DFT results

Formula  Space group  Case  Method  Result  experiment
HfZr₃STe₇  P3m1  at 6 GPa  r2SCAN+D3(BJ)  change in cell volume -13.42 %  -
WCo₂  C2/m  -  DFT-HSE06  formation energy per atom 0.6 eV/atom  -
stannite-type CuMn₂InSe₄  -  +1% uniaxial strain along [110]  MACE-MPA-0 (machine-learned potential)  E(ε) − E(0) 0.312 meV per atom; uniaxial stress (+ tensile, − compressive) 0.389 GPa  -
C₁₃H₁₀N₄O₅  C2  -  r2SCAN+rVV10  theoretical bandgap 2.0 eV  -
CdMg₂ZnS₄  P3m1  P3m1 order with 10% unlike pairs  DFT-PBEsol  formation energy per atom -1.1 eV/atom  -
Ca3STe2  P-3m1  -  MVS  electron effective mass 0.38 m₀  -
NbPt₄Se₈Te₂  P3m1  at 2 GPa  r2SCAN+D3(BJ)  unit cell dimension a 3.729 Å; c 26.46 Å; calculated density 9.174 g/cc; avg. NN distance rNN 2.553 Å; d_min(Pt–first shell) 2.503 Å; longest Pt bond length in the first coordination shell 2.609 Å  -
BiGaTe₃  R3m  -  PET-OMAD-S (machine-learned potential)  lowest ω_opt(Γ) (< 0 if imaginary) 48.82 cm-1  -
RuGeO4  Cmmm  -  RPA@r2SCAN  formation energy per atom -1.3 eV/atom  -
CuInSi2O6  R3  -  DFT-PBEsol  atomic volume 10 Å^3/atom  -
CoAu2Ni2  I4mm  -  DFT-HSE06  magnetic moment per atom 0.8 μB per atom  -
Al2Si4S11  P-1  -  r2SCAN+D3(BJ)  electron effective mass 0.95 m₀  -
Cs₂KAg₃O₆  C2/m  -  r2SCAN+D4  theoretical min. direct gap 1.109 eV  -
Sc₄SbTeSeS  P2/m  -  DFT-r2SCAN  unit cell dimension a 6.863 Å; b-axis lattice constant 3.928 Å; c 6.928 Å; calculated density 5.081 g/cc; avg. NN distance rNN 2.706 Å; angle β between the conventional lattice vectors a and c 109.0 degrees  -
TiSb₃P  Pm  -  DFT-PBEsol  theoretical bandgap 0.0 eV  -
Sc2Zr2O7  Fd-3m  -  mBJ  theoretical bandgap 3.2 eV  -
Ba₃GeS₄  P4/mmm  -  PET-OMat-S (machine-learned potential)  lowest ω_opt(Γ) (< 0 if imaginary) -181.1 cm-1  -
Cd4MgHgBe2Te8  Imm2  +1.2% shear strain between [001] and [010]  DFT-HSE06  theoretical bandgap 1.7 eV  -
Si4CSn3  R3m  at 3 GPa  DFT-PBEsol  D(E) averaged from about 0.2 eV below to about 0.2 eV above EF 0.240 states/eV per atom  -
Zr₃In₂  R3̄m  at 2 GPa  DFT-r2SCAN  unit cell dimension a 4.979 Å; c 15.41 Å; calculated density 7.579 g/cc; avg. NN distance rNN 2.963 Å; avg. NN distance at the Zr site (14 neighbors) 3.262 Å  -
Ti3Al  P63/mmc  -1.2% biaxial strain in the (10-10) plane  DFT-r2SCAN  c 4.575 Å; calculated density 4.340 g/cc; avg. NN distance rNN 2.794 Å; d_min(Al–first shell) 2.794 Å; longest Al bond length in the first coordination shell 2.894 Å; perpendicular strain ε⊥ along the (101̄0) normal 0.991 %  unstrained Ti3Al (P63/mmc): density 4.2 g/cm³; unstrained Ti3Al (α2, P63/mmc): a = 5.735, c = 4.633 Å (polycrystal, phase in two-phase Ti-Al alloy with about 1 at.% Cr and 0.5 at.% O, X-ray diffraction)
TaPt₃S₃Se₅  P3m1  -  optB86b-vdW  D(E) averaged from about 0.4 eV below to about 0.4 eV above EF 0.353 states/eV per atom  -
Ca₃Ga₄Si₂  C2/m  -  PET-MAD-S 1.6 (machine-learned potential)  formation energy per atom -0.6 eV/atom  -
Al₆Ge₅  R3̄c  -  DFT-PBEsol  stiffness matrix element C13 38.15 GPa; stiffness matrix element C33 162.2 GPa; stiffness matrix element C44 36.32 GPa; Poisson's ratio (Hill) 0.258; longitudinal wave velocity of the polycrystalline aggregate 5.704 km/s; S-wave velocity of the polycrystalline material 3.258 km/s  -